First-principles data

KIrS2 in R3m, -1.5% uniaxial strain along [0001] / GW (G₀W₀@HSE06) / calculated band gap: 2.5 eV
Sc2CAs in P63/mmc / DFT-HSE06 / calculated band gap: 0.0 eV
AlBAs2 in P-4m2 / RS-DDH / calculated band gap: 1.2 eV
FeAg2Br4 in Cmmm / DFT-HSE06 (remark: doubtful: the cells may be in different spin or electronic states, so their differences needn't come from the stated change) / calculated band gap: 2.3 eV
delafossite copper indium oxide / DFT-PBEsol / calculated band gap: 0.4 eV
H8PNF2 in F-43m / QSGW / calculated band gap: 10.4 eV
Cu2BaGeS3Se in P1, +2% biaxial strain parallel to (100), zero out-of-plane strain / r2SCAN+D3(BJ) / calculated band gap: 1.1 eV
CdMg2O3 in P-3m1 / DFT (LDA) / calculated band gap: 2.2 eV
AgAlSe2 (silver aluminium diselenide) in P-4m2 / DFT-HSE06 / calculated band gap: 1.8 eV [observed: AgAlSe2 (chalcopyrite, I-42d): band gap = 2.55 eV]
AlNiFeTa in F-43m / mBEEF / calculated band gap: 0.0 eV
Al2AsPSe8 in P1, on the lattice of Sc2AsPSe8 / PBE0 / calculated band gap: 1.8 eV
ScTiP2 in P4/mmm / DFT-PBEsol / calculated band gap: 0.0 eV
AgKO2 in C2/c / HISS+SOC / calculated band gap: 3.8 eV
SrTiF6 (strontium fluorotitanate) in R-3m / DD-RSH-CAM / calculated band gap: 10.6 eV
Zn2NaKAs2 in P-3m1 / SOGGA / calculated band gap: 0.5 eV
PtNbSi2 in P4/nmm, constrained to the NbNiSi2 lattice / HSE12s / calculated band gap: 0.0 eV
NiLa2P2 in I4/mmm / HSE12 / calculated band gap: 0.0 eV
HfAg4Te3S in Cm / DFT-HSE06 / calculated band gap: 2.0 eV
Al4Ir5RuMo2 in I4/mmm / DFT-HSE06 / calculated band gap: 0.0 eV
Al2CuSe3I in Cm, at a pressure of 4 GPa / r2SCAN+D3(BJ) / calculated band gap: 1.7 eV
Ni2LaMgP2 in P-3m1, biaxially strained by -0.5% in the (11-20) plane / DFT-HSE06 / calculated band gap: 0.0 eV
Ag2GeTe2S in Cmc21, at a pressure of 3 GPa / DFT (LDA) / calculated band gap: 0.0 eV
N2Se3O2 in C2/c / HSE06+D3(BJ) / calculated band gap: 1.2 eV
Cr2MgO5 in Cmcm / r2SCAN+rVV10 / calculated band gap: 0.0 eV
Pb3Si2 in R-3m, constrained to the Sn3Si2 lattice / DFT-HSE06 / calculated band gap: 0.0 eV
Ca2Rh3Ni in R-3m / DFT-HSE06 / calculated band gap: 0.0 eV
ZnCaBr2 in R-3m, constrained to the CaHgBr2 lattice / GW (G₀W₀@HSE06) / calculated band gap: 4.5 eV
MgSe (magnesium selenide) in R3m, uniaxial strain ∥ [1-100]: +2% / HISS / calculated band gap: 4.0 eV [observed: unstrained MgSe (zinc blende, F-43m): band gap = 4.05 eV (300 K)]
CdSrAsI in R-3m, constrained to the SrZnAsI lattice / HSE06+D3(BJ) / calculated band gap: 2.1 eV
AlV in Cmmm / OFR2 / calculated band gap: 0.0 eV
Pd2Ta3HfSi4 in Cm / DFT-HSE06 / calculated band gap: 0.0 eV
In2SnF4 in I4/mmm / r2SCAN+rVV10 / calculated band gap: 0.6 eV